r2SCAN gives Gd/F co-substituted tetragonal ZrO2 of space group P42/nmc, with Gd on 6.25% of cation sites and F on 3.12% of anion sites (zero external stress, random alloy modelled by one Zr30Gd2O62F2 SQS) (remark: the same calculation in r2SCAN+rVV10 missed its lab check) a ΔE relative to the polar Pca2_1 phase of 27.6 meV per formula unit. r2SCAN predicts that the 13 O atoms (those within 4 Å of the defect) at an O vacancy (charge 0; the missing O was bonded to 3 In and 1 Ga; nearest metals In at 1.6 Å, In at 2.2 Å, In at 2.5 Å, Ga at 2.6 Å and Zn at 3.4 Å) in low-density a-InGaZnO4 (ρ = 4.75 g/cm³) (remark: not checked against measurements; a learned potential made the glass) has an initial-state ⟨EB(defect) − EB(no defect)⟩ for the O 1s level of the same atoms of -0.08 eV. RPBE//rev-vdW-DF2 gives Al(CH3CH(CH2)CH3)Cp adsorbed on Al/Ni-terminated NiAl(110) (remark: the same calculation in rev-vdW-DF2 missed its lab check) an E_f [reference phases: Al(s), CH4(g), H2(g)] of 9.55 eV. r2SCAN predicts that Cu2LiSi [Fm-3m, #225] (remark: not checked against measurements) has a squared Drude plasma energy of 60.2 eV². HSE06-D3(BJ)//r2SCAN+rVV10 gives the reaction RuO4 → RuO3(H)* + O(H)* (in which its Ru-O bond parts, with what it took from the surface in brackets) on 4H-SiC(0001), with one H on each top Si atom (0.98 nm² cell) (remark: r2SCAN+rVV10 missed its lab check on barriers; on the hexagonally stacked one of this polytype's two terraces) an activation barrier from the adsorbed state of 0.45 eV, an apparent activation energy relative to the separated reactants of 0.06 eV and a maximum barrier from a local minimum on the reaction path of 1.85 eV. LAK on r2SCAN geometries gives an O atom (bonded to 1 In and 2 Zn; 3.85 Å from the defect) at an O vacancy (charge +2; the missing O was bonded to 2 In and 2 Zn; nearest metals In at 2.0 Å, Zn at 2.4 Å, In at 2.7 Å, Zn at 2.8 Å and In at 3.4 Å) in a-InGaZnO (In:Ga:Zn = 4:1:1) (remark: such values missed their lab check; a learned potential made the glass; includes a lasting rearrangement of the glass) a ¹⁷O quadrupole coupling constant (C_Q) of 4.10 MHz. PBE0-D3(BJ)//ωB97X-D3(BJ) gives the gas-phase electron-impact dissociative ionization ReO(NH2) + e⁻ → O⁺ + Re(NH2) + 2e⁻ (remark: not checked against measurements) a reaction threshold energy from thermochemistry at 0 K of 20.56 eV. harmonic transition-state theory on RPBE//rev-vdW-DF2 predicts that SiHOC(CH3)(CHC(CH3)(O))(ads) → SiOC(CH3)(CHC(CH3)(O))(ads) + H(ads) on Ru(10-15) has a log10(k_rev/s⁻¹) at 300 °C, per site at unit coverages of 5.1. HSE06 predicts that interstitial Ti in BN [F-43m] (remark: a lower state may be missing; not converged with the cell's size; less sure for a partly filled d or f shell; a charge may not be stable; the host's gap may be too narrow; this method missed its lab check) has a (+/0) CTL above the VBM of 3.14 eV and a (+/0) CTL below the CBM of 2.65 eV. HSE06 gives the C_O-Al_Hf associate in hafnium zirconate (HfZrO4) [Pc, #7] (ordered phase of the alloy, minimum-energy defect configuration at each q) (remark: not checked against measurements) a (3+/0) CTL above the VBM of 3.45 eV, a pressure coefficient of ε(+3/0) − EV of -1 meV/GPa and a d[EC − ε(+3/0)]/dP of 12 meV/GPa. r2SCAN predicts that the point defect Cu_Hf in monoclinic hafnium(IV) oxide [P2_1/c, #14] (defect charge of -3) (remark: such values missed their lab check) has an O 1s BE(defective) − BE(pristine), initial state only, 2-atom mean for the lower-valued of 2 kinds of site at 2.0 Å from the defect centre of -0.90 eV, an initial-state O 1s core-level shift (CLS, binding-energy scale) from pristine bulk for one atom in the shell 2.0 Å from the defect center, higher in value of the shell's 2 site classes of -0.74 eV, an O 1s EB(defective) − EB(pristine) in the initial-state picture for an atom 2.5 Å from the defect centre of -1.18 eV, an O 1s EB(defective) − EB(pristine) in the initial-state picture for an atom 2.8 Å from the defect centre of -1.26 eV, an O 1s EB(defective) − EB(pristine) in the initial-state picture for an atom 2.9 Å from the defect centre of -1.09 eV and an initial-state O 1s core-level binding-energy shift relative to the perfect crystal (single atom 3.1 Å from the defect center, lower value of the 2 inequivalent sites at that distance) of -1.32 eV. ωB97X-D3(BJ) predicts that gaseous Ge(SH)2⁻ (doublet, anion of: bis(sulfanyl)germanium) has a net Hirshfeld charge on the Ge atom of -0.28 e, a Hirshfeld charge on each SH ligand of -0.36 e, a Hirshfeld spin population on the Ge atom of 0.82 and a Hirshfeld spin population on each sulfanyl ligand of 0.09.